Calculated properties

| crystal | space group | system | measured | functional | remark | result |
|---|---|---|---|---|---|---|
| MoSi2-type Au2Al | I4/mmm | +1% biaxial strain in the (110) plane | - | EAM (force field) | - | lowest optical phonon at the zone centre (negative if imaginary) 89.34 cm⁻¹ |
| CuLi4 | No. 139 | - | - | DFT (r2SCAN) | - | lowest optical phonon at the zone centre (negative if imaginary) 87.03 cm⁻¹ |
| N3Cl | Cmc21 | at 4 GPa | - | rVV10 | - | lowest optical phonon at the zone centre (negative if imaginary) 89.53 cm⁻¹ |
| Mg3Au2Cu | Cmmm | - | - | PET-OMat-S (machine-learned potential) | - | lowest optical phonon at the zone centre (negative if imaginary) 40.83 cm⁻¹ |
| PtSnTiSe6 | No. 149 | - | - | rVV10 | doubtful: it relaxed to a cell whose proportions differ from the given one's by over 8% | lowest optical phonon at the zone centre (negative if imaginary) -63.76 cm⁻¹ |
| BiMgRbCl6 | No. 149 | - | - | DFT (PBEsol) | - | lowest optical phonon at the zone centre (negative if imaginary) 32.47 cm⁻¹; mean electronic relative permittivity 2.966; long-wavelength refractive index (mean over directions) 1.722; birefringence (extraordinary less ordinary index) -0.156 |
| ZnSc2 | No. 139 | - | - | PET-OMAD-S (machine-learned potential) | - | lowest optical phonon at the zone centre (negative if imaginary) 174.1 cm⁻¹ |
| Ga4YBN6 | No. 156 | - | - | DFT (r2SCAN) | - | lowest optical phonon at the zone centre (negative if imaginary) -239.7 cm⁻¹; mean electronic relative permittivity 6.007; long-wavelength refractive index (mean over directions) 2.451; birefringence (extraordinary less ordinary index) -0.130 |
| rock-salt InAs | No. 225 | +2% (001) biaxial strain, out-of-plane dimension fixed | - | hybrid DFT (HSE06) | - | lowest optical phonon at the zone centre (negative if imaginary) 79.30 cm⁻¹ |
| Zn2IrMg | No. 123 | - | - | vdW-DF-cx | - | lowest optical phonon at the zone centre (negative if imaginary) 124.3 cm⁻¹ |
| GeSbS3 | No. 148 | - | - | SevenNet-l3i5+D3(BJ) (machine-learned potential) | - | lowest optical phonon at the zone centre (negative if imaginary) 41.57 cm⁻¹ |
| AgTi4C2Sb | No. 187 | - | - | DFT (PBEsol) | - | lowest optical phonon at the zone centre (negative if imaginary) 63.42 cm⁻¹; resistivity from phonons at 300 K (in the basal plane) 28.28 μΩ cm; resistivity from phonons at 300 K (along c) 43.31 μΩ cm; electrons' mean free path at 300 K 5.512 nm |
| Cd3MgSeTe3 | No. 6 | same cell size and shape as MgCd3STe3 | - | MACE-MPA-0 (machine-learned potential) | - | lowest optical phonon at the zone centre (negative if imaginary) 23.61 cm⁻¹ |
| V2MgI6 | No. 12 | - | - | r2SCAN+D3(BJ) | - | lowest optical phonon at the zone centre (negative if imaginary) 46.73 cm⁻¹ |
| AlN | No. 136 | at 3 GPa | AlN (P63mc) at ambient pressure: thermal conductivity 250 W/(m K) (ceramic), thermal conductivity 170 W/(m K) (manufacturer's data); AlN (phase not stated) at ambient pressure: thermal conductivity 180 W/(m K) (ceramic, sintered with 8% Y2O3, yttrium aluminate second phase) | DFT (PBEsol) | - | lowest optical phonon at the zone centre (negative if imaginary) 136.7 cm⁻¹; mean lattice thermal conductivity at 300 K 223.3 W/(m K); lattice thermal conductivity across the c axis at 300 K 192.6 W/(m K); lattice thermal conductivity along the c axis at 300 K 284.7 W/(m K); mean lattice thermal conductivity at 300 K with a single isotope of each element 223.5 W/(m K) |
| Ti2WTaC4 | No. 160 | - | - | DFT (PBEsol) | - | lowest optical phonon at the zone centre (negative if imaginary) 92.49 cm⁻¹ |
| TaAs2 | P6422 | - | - | DFT (PBEsol) | - | lowest optical phonon at the zone centre (negative if imaginary) 63.69 cm⁻¹ |
| Cd2Be2S3Se | R3m | -1.5% uniaxial strain along [1-100] | - | DFT (r2SCAN) | - | lowest optical phonon at the zone centre (negative if imaginary) 31.15 cm⁻¹; mean electronic relative permittivity 5.474; long-wavelength refractive index (mean over directions) 2.340 |
| MgCs2H4 | No. 139 | -0.8% strain applied along the [100] axis | - | SevenNet-l3i5+D3(BJ) (machine-learned potential) | - | lowest optical phonon at the zone centre (negative if imaginary) -250.8 cm⁻¹ |
| ZnAgSr2 | No. 38 | - | - | hybrid DFT (HSE06) | - | lowest optical phonon at the zone centre (negative if imaginary) 79.60 cm⁻¹ |
| ScLaNa2SeS3 | No. 6 | - | - | DFT (PBEsol) | - | lowest optical phonon at the zone centre (negative if imaginary) 65.82 cm⁻¹; mean electronic relative permittivity 6.062; long-wavelength refractive index (mean over directions) 2.462 |
| InSeI | No. 12 | - | - | SevenNet-l3i5+D3(BJ) (machine-learned potential) | doubtful: it relaxed to a cell whose proportions differ from the given one's by over 8% | lowest optical phonon at the zone centre (negative if imaginary) 28.97 cm⁻¹ |
| Mg2BaO3 | No. 71 | - | - | r2SCAN+D3(BJ) | - | lowest optical phonon at the zone centre (negative if imaginary) 114.9 cm⁻¹; mean electronic relative permittivity 3.542; long-wavelength refractive index (mean over directions) 1.882 |
| zinc-blende GaSb | No. 216 | +2.25% shear, axes [110] and [001] | - | MACE-MPA-0 (machine-learned potential) | - | lowest optical phonon at the zone centre (negative if imaginary) 197.9 cm⁻¹ |